Simulation summary

| compound | symmetry | system | method | remark | result |
|---|---|---|---|---|---|
| MgCN2 | R-3m, no. 166 | -2% uniaxial deformation along [0001] | PET-OMat-S (machine-learned potential) | - | strain-induced change in total energy 4.457 meV/atom; uniaxial stress (tension positive) -6.233 GPa |
| ZnGaAsS | R3m | +0.8% biaxial strain in the (0001) plane | DFT-PBEsol | - | strain-induced change in total energy 0.952 meV/atom; average in-plane stress (tensile positive) 1.241 GPa |
| Ag4SnSiS2Te4 | Cm, no. 8 | +3.6% uniaxial deformation along [010] | DFT-PBEsol | - | strain-induced change in total energy 3.686 meV/atom; uniaxial stress (tension positive) 1.236 GPa |
| intermetallic Hf2Ti2In | Pmmm, no. 47 | under biaxial strain of -2% in the (001) plane | DFT-r2SCAN | doubtful | strain-induced change in total energy 9.581 meV/atom |
| CF-type CaAl2O4 | - | under biaxial strain of +3% in the (001) plane | DFT-r2SCAN | doubtful | strain-induced change in total energy 19.54 meV/atom |
| Ga3Al3P4N2 | P3m1, no. 156 | under biaxial strain of -1.2% in the (11-20) plane | PET-OMat-S+D3(BJ) (machine-learned potential) | - | strain-induced change in total energy 3.265 meV/atom; average in-plane stress (tensile positive) -2.649 GPa |
| L12 TiPd3 | Pm-3m, no. 221 | under biaxial strain of +1.2% in the (111) plane | optB88-vdW | - | strain-induced change in total energy 4.850 meV/atom; average in-plane stress (tensile positive) 4.006 GPa |
| Sc3S2 (scandium sulfide) | R-3m, no. 166 | under biaxial strain of -3% in the (10-10) plane | PET-OMAD-S (machine-learned potential) | - | strain-induced change in total energy 16.33 meV/atom; average in-plane stress (tensile positive) -4.779 GPa |
| intermetallic MnCo3 | P6_3/mmc, no. 194 | under biaxial strain of +2% in the (0001) plane | DFT-r2SCAN | doubtful | strain-induced change in total energy 11.55 meV/atom; average in-plane stress (tensile positive) 7.833 GPa |
| H4MnO2Cl2 | C2/m, no. 12 | +3% uniaxial deformation along [001] | CHGNet 0.3.0 (machine-learned potential) | not the ground state; doubtful: it relaxed to a cell whose proportions differ from the given one's by over 8% | strain-induced change in total energy 0.490 meV/atom; uniaxial stress (tension positive) 0.378 GPa |
| Sr4CrFeO6 | C2/m | +1.6% uniaxial strain along [001], other dimensions held | DFT-PBEsol | doubtful | strain-induced change in total energy 2.144 meV/atom; uniaxial stress (tension positive) 3.079 GPa |
| Na2CrO4 (sodium chromium oxide) | R-3, no. 148 | under biaxial strain of +1% in the (0001) plane | DFT (LDA) | - | strain-induced change in total energy 0.693 meV/atom; average in-plane stress (tensile positive) 0.806 GPa |
| Y2ScAlN4 | C2/m | +1% uniaxial strain along [010] | DFT (LDA) | - | strain-induced change in total energy 1.056 meV/atom; uniaxial stress (tension positive) 2.860 GPa |
| Ru3OsTe4Se4 | C2/m | +0.75% uniaxial strain along [100] | DFT-r2SCAN | - | strain-induced change in total energy 0.490 meV/atom; uniaxial stress (tension positive) 1.046 GPa |
| Ba3As2Sb | P-62m, no. 189 | -3.6% biaxial strain in (10-10), no Poisson relaxation | DFT-PBEsol | doubtful: two programs disagree under PBEsol | strain-induced change in total energy 25.02 meV/atom |
| LaFCl2 | R3m | +1.5% uniaxial strain along [1-100], other dimensions held | PET-MAD-S 1.6+D3(BJ) (machine-learned potential) | - | strain-induced change in total energy 1.772 meV/atom; uniaxial stress (tension positive) 1.601 GPa |
| CrRu3 | Pm-3m | +2.4% uniaxial strain along [001] | PET-OMat-S (machine-learned potential) | - | strain-induced change in total energy 5.019 meV/atom; uniaxial stress (tension positive) 5.286 GPa |
| HBr phase III | - | under biaxial strain of +2.4% in the (001) plane | MACE-MPA-0+D3(BJ) (machine-learned potential) | doubtful: it relaxed to a cell whose proportions differ from the given one's by over 8% | strain-induced change in total energy 0.519 meV/atom; average in-plane stress (tensile positive) 0.149 GPa |
| PbGe3SSe3 | Cm, no. 8 | -0.75% uniaxial deformation along [010] | vdW-DF2 | - | strain-induced change in total energy 0.216 meV/atom; uniaxial stress (tension positive) -0.318 GPa |
| tetragonal W5Si3 | - | +1.6% biaxial strain in (110), no Poisson relaxation | SevenNet-l3i5 (machine-learned potential) | - | strain-induced change in total energy 13.09 meV/atom; average in-plane stress (tensile positive) 8.577 GPa |
| intermetallic Pt2Pd3Cu | P4/mmm, no. 123 | +1.6% [100] uniaxial strain, lateral dimensions fixed | EAM (force field) | - | strain-induced change in total energy 3.156 meV/atom; uniaxial stress (tension positive) 4.294 GPa |
| intermetallic Ba2Cu4Sn3Bi | P-4m2, no. 115 | under biaxial strain of -2% in the (100) plane | DFT-PBEsol | - | strain-induced change in total energy 6.242 meV/atom; average in-plane stress (tensile positive) -2.171 GPa |
| Ruddlesden-Popper Ba4Zr3S10 | I4/mmm, no. 139 | +1.5% uniaxial deformation along [110] | DFT-r2SCAN | - | strain-induced change in total energy 1.600 meV/atom; uniaxial stress (tension positive) 1.287 GPa |
| Cu2HgSiS2TeSe | P1 | -3% biaxial strain in the (001) plane | DFT-r2SCAN | - | strain-induced change in total energy 9.641 meV/atom; average in-plane stress (tensile positive) -2.339 GPa |
| GaAl5SbAs5 | Pmm2, no. 25 | shear strain of +4.5% between the [100] and [010] directions | PET-OMAD-S (machine-learned potential) | - | strain-induced change in total energy 3.596 meV/atom; shear stress τ 1.065 GPa |
| intermetallic Nb4Ga3 | P6/mmm, no. 191 | +1% uniaxial deformation along [1-100] | PET-OMAD-S (machine-learned potential) | - | strain-induced change in total energy 0.853 meV/atom; uniaxial stress (tension positive) 1.709 GPa |
| W3Mo3Pt2 | P-4m2 | +1.2% biaxial strain in the (001) plane | EAM (force field) | - | strain-induced change in total energy 1.196 meV/atom; average in-plane stress (tensile positive) 0.902 GPa |
| Al4N2AsSb | Pmm2, no. 25 | under biaxial strain of -1% in the (100) plane | DFT-PBEsol | doubtful: the k-mesh, or the interpolation on it, may be too coarse | strain-induced change in total energy 2.141 meV/atom; average in-plane stress (tensile positive) -2.161 GPa |
| SrHg2InBi | C2/m | +2% biaxial strain in the (010) plane | BEEF-vdW | doubtful | strain-induced change in total energy 2.372 meV/atom |
| HfZrI4Cl2 | C2, no. 5 | under biaxial strain of +1% in the (001) plane | DFT (LDA) | - | strain-induced change in total energy 0.259 meV/atom; average in-plane stress (tensile positive) 0.236 GPa |
| Pt3NiS8 (platinum nickel sulfide) | R-3m, no. 166 | under biaxial strain of +0.8% in the (10-10) plane | rev-vdW-DF2 | - | strain-induced change in total energy 0.599 meV/atom; average in-plane stress (tensile positive) 0.769 GPa |
| Lu3O (lutetium oxide) | P6_3/mcm, no. 193 | under biaxial strain of +1.6% in the (10-10) plane | DFT-r2SCAN | doubtful | strain-induced change in total energy 4.898 meV/atom |